Computed values

bare Mo(110) surface, reaction TaCl5 → TaCl4* + Cl* at a full inhibitor layer of (dimethylamino)trimethylsilane (bound by SiMe3(NMe2) → SiC5H14N* + ½ H2; 2.0 per nm²), cell footprint 1.54 nm² by optB88-vdW//r²SCAN+rVV10 (remark: not checked against measurements; the inhibitors move aside, over an unknown barrier) -> reaction energy (from the separated reactants to the adsorbed products) -3.74 eV
gas-phase dissociative electron attachment e⁻ + AlMe2(OAc) → AlMe(OAc) + CH3⁻ by B2GP-PLYP-D3(BJ)//ωB97X-D3(BJ) (remark: not checked against measurements) -> thermochemical threshold energy at 0 K 3.68 eV
the gas-phase reaction [BiCl3]2 → 2 BiCl3 by a collision-limit estimate on CCSD(T)//PBE0-D3(BJ) (remark: not checked against measurements) -> log10 of an upper bound on the high-pressure rate constant in s⁻¹ (200 °C) 12.5
one Co atom on free-standing graphene with a divacancy by rev-vdW-DF2 on r²SCAN+rVV10 geometries (remark: the same calculation in r2SCAN+rVV10 missed its lab check) -> binding energy (at its deepest site, against the free atom, positive if bound) 5.47 eV, energy relative to the free atom (at the transition state for passing through) -5.91 eV, energy relative to an adatom on the pristine sheet (at its deepest site) -4.69 eV, energy relative to an adatom on the pristine sheet (at the transition state for passing through) -5.13 eV
a 6-atom Mo cluster on bare TiN(100), lowest form found, unreacted with the surface by r²SCAN+rVV10 (remark: this method missed its lab check; the program warned about an electronic state) -> energy to detach one atom as an isolated adatom 2.74 eV
AlMo3 (Pm-3n), Mg atom occupying an Al lattice site (Mg_Al) by DFT-r2SCAN (remark: not checked against measurements) -> formation energy relative to that of Mg's most stable site (extreme Mo-rich limit, where a native defect costs no energy) 0.00 eV, formation energy relative to that of Mg's most stable site (extreme Al-rich limit, where a native defect costs no energy) 0.82 eV, formation energy relative to that of Mg's most stable site (chemical potentials midway between their two extremes) 0.00 eV
Si2Ti (Fddd), bound Br–vacancy pair, with the vacancy on the Ti site, by PBEsol on rescaled r²SCAN geometries (remark: not checked against measurements) -> log10 of the vacancies per host atom needed to trap half of the Br (100 °C) -40.4, log10 of the vacancies per host atom needed to trap half of the Br (400 °C) -22.7, log10 of the vacancies per host atom needed to trap half of the Br (800 °C) -14.6
bare Ru(0001), reaction HfI4 → HfI4* (between the inhibitors) at a full inhibitor layer of ethanol (bound by EtOH → C2H5O* + ½ H2; 5.7 per nm²), less one molecule per cell,, 1.57 nm² cell by optB88-vdW//r²SCAN+rVV10 (remark: not checked against measurements; the inhibitors move aside, over an unknown barrier; the top may be a constrained point on the way into the layer) -> transition-state energy (relative to the separated reactants) -0.65 eV
InGaZnO4 (R3m) with Ca on 25% of the Zn sites (3.1×10²¹ cm⁻³), crystal with Ga and Zn in separate layers, periodic array of neutral dopants, at the undoped r2SCAN lattice, no spin-orbit coupling by DFT-r2SCAN (remark: not checked against measurements) -> shift of the valence band edge on doping (aligned at the host's cores) -0.251 eV, spectral weight kept by the valence band edge 77 %, share of the valence band edge on Ca 1.8 %, shift of the conduction band edge on doping (aligned at the host's cores) 0.159 eV, spectral weight kept by the conduction band edge 93 %, share of the conduction band edge on Ca 0.8 %
amorphous phase of In-Ga-Zn-O with 2:1:1 cation stoichiometry, O atom (bonded to 2 In and 2 Zn; 2.78 Å from the defect) at an O vacancy (charge +2; the missing O was bonded to 3 In; nearest metals In at 2.2 Å, In at 2.5 Å, Ga at 2.7 Å, Zn at 2.7 Å and Zn at 2.8 Å) by HSE06 on r²SCAN geometries (remark: such values missed their lab check; a learned potential made the glass; includes a lasting rearrangement of the glass) -> quadrupole coupling C_Q of ¹⁷O -3.06 MHz
rock-salt-structured MgO with Mg-site Be substitution (1 in 16 f.u.), (001) film clamped to the lattice of NbN, space group Cm, pseudocubic axes a ≤ b by PBEsol on r²SCAN+rVV10 geometries (remark: not checked against measurements) -> mean Born effective charge of Mg along a 2.01 e, mean Born effective charge of Mg along b 2.01 e, mean Born effective charge of Mg along c 1.94 e, mean Born effective charge of Be along a 1.86 e, mean Born effective charge of Be along b 1.86 e, mean Born effective charge of Be along c 2.06 e
H2S on Si(100)(2×1) with a single NH2 and a single H on each dimer, the NH2 groups aligned on one side of the row, molecularly adsorbed at 0.85 per nm² by r²SCAN+rVV10 -> shortest hydrogen bond (S-H···N, from the adsorbate's H to the acceptor) 2.03 Å, largest change in S-H bond length on adsorption 0.028 Å
low-density a-InGaZnO4 model with ρ = 4.75 g·cm⁻³, O atom (bonded to 1 In and 2 Ga; 3.97 Å from the defect) at interstitial H (charge -1; as a hydroxyl; nearest metals Zn at 2.6 Å, In at 2.8 Å, In at 2.8 Å, Zn at 2.9 Å and Zn at 3.1 Å) by HSE06 on r²SCAN geometries (remark: such values missed their lab check; a learned potential made the glass; it may ionize in a larger cell; metals trap two of the electrons, and in HSE06 such forms are almost never as stable as charge +1) -> quadrupole coupling C_Q of ¹⁷O 5.55 MHz
Ti in the core of the Σ13 (510)[001] STGB in FCC Cu, Cu-site substitution, solute areal density 1.02 nm⁻² by DFT (LDA) (remark: the functionals differ on the solute's moment) -> magnetic moment of the Ti solute 0.00 μB
the gas-phase ion-pair formation e⁻ + InH(OH) → InH⁺ + OH⁻ + e⁻ by PBE0-D3(BJ)//ωB97X-D3(BJ) (remark: not checked against measurements) -> thermochemical threshold energy at 0 K 8.74 eV
bond scission of adsorbed CH2N that gives CH2* and N* on rhodium (111) by rev-vdW-DF2 (remark: this method missed its lab check) -> activation barrier from the adsorbed reactant 1.52 eV
rutile GeO2 (P42/mnm), P on Ge's site, charge +1, no free-carrier scattering, averaged over directions by PBEsol (partly with r²SCAN force constants) + T-matrix and Boltzmann transport (remark: the same calculation in r2SCAN missed its lab check on dopants that give free carriers; the defect's scattering is probably a little low) -> threshold defect concentration (lowering the lattice thermal conductivity at 300 K by 10%) 8.4e+19 cm⁻³
O vacancy whose neighbors include 2 N in place of 2 O, near the interface of a-Al2O3 on a-InGaZn4O7, distance from interface 1 into the amorphous Al2O3: 0.2 Å by DFT-HSE06 (remark: one site in one model; a nearby site is lower; a lower state of another sort isn't counted; a lower structure may be missing; includes a wider rearrangement of the stack; not checked against measurements) -> passivation reaction energy (negative if exothermic) exchanging atoms with N2 molecules and O2 molecules (Fermi level at mid-gap of amorphous InGaZn4O7) 8.05 eV
aqueous conversion of [Ga(C7H5O2)(H2O)5]²⁺ (octahedral, singlet, ligand bound by 1 carboxyl O) to [Ga(C7H5O2)(H2O)4]²⁺ (octahedral, singlet, ligand bound by 2 carboxyl O), balanced by liquid water; ligand, in any protonation state: benzoate by LC-ωPBE-D3(BJ)/SMD//B3LYP-D4 with no outer waters (remark: not checked against measurements) -> standard Gibbs energy change at 25 °C 15.5 kJ/mol
gaseous tantalum pentafluoride (TaF5), F atom (bonded to Ta; F-Ta 1.84 Å; one of 3 alike), isolated molecule by PBEsol ΔSCF on r²SCAN+rVV10 geometries (remark: its lab check passed, but lacked some of these elements) -> core-level F 1s binding energy (from the vacuum level, calibrated to one measured line) 693.43 eV, core-level F 1s binding-energy shift (relative to F bonded to H in gaseous HF) -0.88 eV
pristine W(110), Cl atom (bonded to 3 W of the surface) of the adsorbed product of the step MoCl5 → MoCl4* + Cl*, adsorption density 0.88 nm⁻² by r²SCAN ΔSCF on r²SCAN+rVV10 geometries (remark: its lab check passed, but had no case like this; the product may have lower forms) -> core-level Cl 2p3/2 binding energy (from the Fermi level, calibrated to one measured line) 199.51 eV
amorphous SiO2 with 4.1 OH per nm², tetrakis(dimethylamido)hafnium adsorbed on a full inhibitor layer of trimethoxy(phenyl)silane (bound by SiPh(OMe)3 + H* → SiC8H11O2* + CH4O; 2.1 per nm²), 1.45 nm² cell by r²SCAN+rVV10 (remark: one patch of a glass that a learned potential made; the slab has a lower form) -> shortest distance from the molecule's C to an inhibitor's H 2.75 Å, height of the precursor's Hf above the undisturbed layer's top heavy atom 1.3 Å, net Bader charge of the adsorbed molecule 0.01 e
hydroxylated monoclinic HfO2(-111), with 2.3 terminal OH and 2.3 bridging OH per nm², reaction O-H* + MoO2Cl2 → O-MoO2Cl* + HCl, 1.31 nm² cell, gas at 10 Pa by transition-state theory on ωB97M-V//r²SCAN+rVV10 (remark: r2SCAN+rVV10 missed its lab check on sticking probabilities; a lower path may exist; with estimated vibrations) -> log10 of the net rate per site in s⁻¹, ignoring competing reactions (150 °C) 4.2, log10 of the net rate per site in s⁻¹, ignoring competing reactions (250 °C) 4.2, log10 of the net rate per site in s⁻¹, ignoring competing reactions (350 °C) 4.2, log10 of the net rate per site in s⁻¹, ignoring competing reactions (450 °C) 4.1
aqueous cleavage of the Sn-O bond of Sn(OH)3-OSi(OH)3 (a cluster model of a silicate of Sn) by acid hydrolysis with H3O⁺, hydrolysis reaction, 3 additional explicit waters, etchant concentration 1 mol/L by ωB97M-V/SMD//B3LYP-D4 (remark: this method missed its lab check; includes the metal's uptake of water; the metal may hold too few waters; forms with a further bridge, which can be much lower, were left out) -> electronic energy of the reactant complex relative to the separated reactants -126.6 kJ/mol, electronic energy of the transition state relative to the separated reactants (Sn-O breaks) -80.6 kJ/mol, electronic energy of the product complex relative to the separated reactants -89.6 kJ/mol